Calculated properties

Calculations on the (100) surface of α-V2O5 in Pmmn (7.1 Å film) with LDA yield a CBM depth below vacuum of 5.93 eV. Experiment gives V2O5 (Pmmn) an electron affinity of 6.46 eV.

With r2SCAN, we obtain for the (1 1 0) facet of tetragonal Ta<sub>5</sub>W intermetallic in P4/mmm, no. 123 (film thickness 9.2 Å) (remark: doubtful) a D(E) averaged from about 0.2 eV below to about 0.2 eV above E<sub>F</sub> of 0.918 states/eV per atom.

With r2SCAN+rVV10, we obtain for a Br substitutional on S (site 2 of 3) in trigonal PtSnS<sub>3</sub>Te in P3m1, no. 156 (1 in every 12 substituted) a length of lattice vector a of 3.703 Å, a unit cell dimension c of 11.81 Å, a doped-site bond distance d<sub>avg</sub>, averaged over the 3 nearest neighbours of 2.657 Å and a ΔV<sub>atom</sub>/V<sub>atom</sub> of 1.710 %.

With HSE06, we obtain for the (0 1 0) facet of monoclinic niobium titanium carbide Nb<sub>2</sub>TiC<sub>3</sub> in C2/m, no. 12 (film thickness 9.3 Å) a calculated VBM–CBM gap of 0.00 eV.

Calculations on a Lu substitutional on Sn in hexagonal Ti<sub>5</sub>Sn<sub>3</sub> intermetallic in P6<sub>3</sub>/mcm, no. 193 (1 in every 12 substituted) with r2SCAN yield a length of lattice vector a of 8.067 Å, a unit cell dimension c of 5.414 Å, a doped-site bond distance d<sub>avg</sub>, averaged over the 11 nearest neighbours of 2.947 Å and a ΔV<sub>atom</sub>/V<sub>atom</sub> of 0.699 %.

With PET-MAD-S 1.6 (machine-learned potential), we obtain for hexagonal Pd<sub>3</sub>Cd intermetallic in P6<sub>3</sub>/mmc, no. 194 a ΔH<sub>f</sub> of -0.30 eV atom⁻¹.

With TASK, we obtain for a Be substitutional on Cd in rhombohedral CdCN<sub>2</sub> in R-3m, no. 166 (1 in every 13 substituted) a calculated widest DOS gap near the Fermi level E<sub>F</sub> of 3.513 eV and a calculated gap between the highest occupied and lowest unoccupied levels of 3.513 eV.

With PBEsol, we obtain for the Ga_Si defect in orthorhombic Ag2SrSiTe4 in I222 (1 of 4 replaced) a substitution energy E<sub>sub</sub> of -0.73 eV.

With LDA, we obtain for LaY5Sb6 in C2/m a D(E) averaged from about 0.4 eV below to about 0.4 eV above E<sub>F</sub> of 0.169 states/eV per atom.

With r2SCAN, we obtain for a neutral Ni vacancy (next to 4 Fe, 4 Ni and 4 Pt) in orthorhombic Fe<sub>3</sub>Pt<sub>2</sub>Ni<sub>3</sub> intermetallic in Pmmm, no. 47 (32 atoms per supercell) a mean outward NN displacement Δr around the defect of -0.009 Å and a max. displacement of host atoms of 0.049 Å.

Calculations on a neutral Cu vacancy in rhombohedral copper indium hafnium oxide CuInHf<sub>2</sub>O<sub>6</sub> in R3, no. 146 (70 atoms per supercell) with r2SCAN+rVV10 yield a calculated widest DOS gap near the Fermi level E<sub>F</sub> of 1.738 eV and a calculated gap between the highest occupied and lowest unoccupied levels of 0.000 eV.

Calculations on a neutral In vacancy (site 3 of 5) in a sheet of GaIn<sub>5</sub>TeSe<sub>5</sub> (36-atom cell, chemical potentials of the pure elements) with PET-OMAD-S (machine-learned potential) yield a defect formation enthalpy ΔH<sub>f</sub> of 1.49 eV.

With r2SCAN, we obtain for the (10-10) facet of hexagonal Ca<sub>3</sub>PdIn<sub>3</sub>Sn<sub>2</sub> intermetallic in P-62m, no. 189 (film thickness 13.1 Å) an average distance from each atom to its closest neighbor of 2.961 Å, a height difference between the highest and lowest nuclei in the film of 11.67 Å and a shortest interatomic contact of 2.852 Å.

Calculations on neutral interstitial N in hexagonal lanthanum lead sulfide La<sub>5</sub>Pb<sub>3</sub>S in P6<sub>3</sub>/mcm, no. 193 (36 atoms per supercell) with LDA yield a D(E) averaged from about 0.4 eV below to about 0.4 eV above E<sub>F</sub> of 0.621 states/eV per atom.

Calculations on the (1 1 0) facet of tetragonal Mo<sub>2</sub>GeSi<sub>3</sub> in P4mm, no. 99 (film thickness 4.6 Å) with mBEEF (remark: doubtful: it includes the strain energy of another functional's geometry) yield a surface energy of 2.13 J m⁻².

Calculations on Li2BrI in I-42d with LDA yield a minimum optical phonon frequency ω<sub>min</sub> at the Γ point (imaginary modes negative) of 43.76 cm⁻¹.